Calculated properties

Q: What does DFT (PBEsol) give for pentalithium gallate in P2/m?
A: The formation enthalpy is -1.9 eV per atom.

Q: What does AM05 give for WRhO4 in Cmmm (remark: doubtful: it includes the strain energy of another functional's geometry)?
A: The formation enthalpy is -1.5 eV per atom.

Q: What does HSE06+BSE give for Ra2SrBr6 in P-62m?
A: The n at 589 nm including e–h interaction is 2.030.

Q: What does hybrid DFT (HSE06) give for Ga5Al3Sb7As in Pm?
A: The mean interatomic distance between antimony and its 4 nearest neighbouring atoms is 2.657 angstrom and the mean interatomic distance between arsenic and its 4 nearest neighbouring atoms is 2.523 angstrom.

Task: estimate the DFT (r2SCAN) result for Hg4BeSe4Te in Imm2.
Answer: formation enthalpy -0.3 eV per atom

Task: estimate the DFT (LDA) result for Re3Si in Pm-3n.
Answer: near-Fermi-level density of states (DOS, window half-width ≈ 0.2 eV) 0.938 states/eV per atom

Q: What does DFT (r2SCAN) give for OsTeSe in Pmn21 (remark: without LO-TO splitting)?
A: The top zone-centre optical mode is 261 1/cm.

Task: estimate the PET-OMat-S+D3(BJ) (machine-learned potential) result for Al3AsSb2 in I-4m2 (-3% uniaxial strain along [001]).
Answer: average volume per atom 27 Å³ per atom

Q: What does hybrid DFT (HSE06) give for SrCaMgGa in F-43m?
A: The formation enthalpy is -0.2 eV per atom.

Task: estimate the PET-OMat-S (machine-learned potential) result for Y2LaSi6 in P6/mmm.
Answer: Hill-averaged shear modulus GH 24.06 GPa, E_Hill 65.34 GPa, elastic stiffness coefficient c11 106.0 GPa, elastic stiffness coefficient c12 88.14 GPa, elastic stiffness coefficient c13 49.49 GPa and elastic stiffness coefficient c33 108.7 GPa

Q: What does DFT (r2SCAN) give for Ru2Pt in I4/mmm?
A: The average volume per atom is 14 Å³ per atom.

Task: estimate the DFT (PBEsol) result for TiNbNi2Zn2 in P-3m1 (-1% [1-100] uniaxial strain) (remark: without LO-TO splitting).
Answer: top zone-centre optical mode 318 1/cm